DFT results

| Crystal | Space group | System | Theory | a-axis lattice constant [Å] | b [Å] | Unit cell dimension c [Å] | Crystallographic density D<sub>x</sub> [g cm⁻³] | ⟨d<sub>NN</sub>⟩ [Å] | Shortest C–neighbor distance in the first coordination shell [Å] |
|---|---|---|---|---|---|---|---|---|---|
| TaNb<sub>3</sub>C<sub>2</sub>N<sub>2</sub> | Cm | uniaxial [010] strain of -2% | DFT (LDA) | 10.80 | 3.535 | 6.398 | 8.623 | 2.074 | 2.098 |